Compound, Space group, System, Theory, Result
Pd3TeO6, C2/m, "temperature: 900, bands: hse06, carriers: electrons, doping: 19", perturbation theory (r2SCAN), AMSET input high-frequency relative permittivity 8.5
Hg₃Cd₅As₄Br₄, #10, -, r2SCAN+rVV10, calculated density 6.39 g/cm³; E_hull (compound itself excluded from the hull) 28 meV/atom
Cs₂AuH₂I(1 1 3) surface, #123, -, r2SCAN+rVV10, surface energy 0.25 J/m^2
TiW6Re3, P4/mmm, -, "r2SCAN, from the optical spectrum", ħω_p (Drude) 4.15 eV
CsLuCdSe₃, #63, -, "HSEsol, of the electrons alone, at long wavelengths", birefringence 0.313; refr. index 2.246
BiMg2GaO6, R3, -, DFT-HSE06, computed VBM–CBM gap 3.11 eV
PdAl₄, #68, -, DFT-r2SCAN, "hyperbolic bandwidth 0.00 eV; chroma 2; lightness in CIE L*a*b* colour space 88; a* 0.00; b* color value (+ yellow, − blue) 2; minimum ħω_p over polarizations 5.02 eV"
Ac2Po3S2, Cmcm, -, DFT-r2SCAN, calculated density 8.33 g/cm³; E_coh per atom 4.37 eV per atom; total DOS at the Fermi energy 0.18 per eV per atom
ThMgNi₄, #216, -, DFT-r2SCAN, mean atomic volume 14.6 Å3/atom
BaLaPd₂O₄, #123, -, DFT-r2SCAN, polarization contrast in reflectance at 633 nm 6 points; CIELAB a* − b* -4.0
KTlGa₂Te₃, #12, -, r2SCAN+rVV10, formation energy -0.61 eV per atom
SrSc₂S₄, #62, -, DFT-HSE06, computed E_g^dir 2.29 eV; computed band gap in the presence of spin-orbit coupling 2.28 eV
MgCdIn₂, #139, -, r2SCAN+rVV10, mean atomic volume 22.8 Å3/atom
CaMg₂Bi₆, #166, no spin, r2SCAN+rVV10, mean atomic volume 32.0 Å3/atom
InAl₃As₄, #121, -, "r2SCAN+rVV10 with the gap of HSE06, with independent particles", largest principal refractive index in the long-wavelength limit 2.95; Wemple–DiDomenico oscillator energy 4.7 eV
Cu₆Mn₁₃Ga₅Te₂₄, #21, -, "a learned potential, quasi-harmonic to first order, on a structure that the potential relaxed and DFT didn't", "direction-averaged linear CTE at 300 K (MLIP) 6.0 ppm/°C; MLIP-predicted mean CLTE, 300 K to 1000 K 6.4 ppm/°C; Grüneisen parameter γ at 300 K (MLIP) 0.63; thermal pressure coefficient αK_T at 300 K (MLIP) 0.86 MPa/K; lattice thermal expansion coefficient (1/a)(da/dT) at 300 K with an ML potential 9.3 ppm/°C; α_b (300 K, MLIP) 7.7 ppm/°C"